DFT results

At the HSE06 level, an O vacancy with added H near the interface of orthorhombic Hf0.5Zr0.5O2(100) on amorphous SiO2 (1.8 Å into the orthorhombic Hf0.5Zr0.5O2 from interface 1) (remark: one site in one model; the defect moves or rebonds away from this site; the passivant doesn't stay bonded at the defect; a nearby site is lower; a lower state of another sort isn't counted; includes a wider rearrangement of the stack; its depth differs with its charge; not checked against measurements) shows a binding energy (positive if bound) relative to interstitial H 6.2 Å into the orthorhombic Hf0.5Zr0.5O2 (Fermi level at the VBM of orthorhombic Hf0.5Zr0.5O2) of -0.38 eV and a binding energy (positive if bound) relative to interstitial H 6.2 Å into the orthorhombic Hf0.5Zr0.5O2 (Fermi level at mid-gap of orthorhombic Hf0.5Zr0.5O2) of -0.38 eV.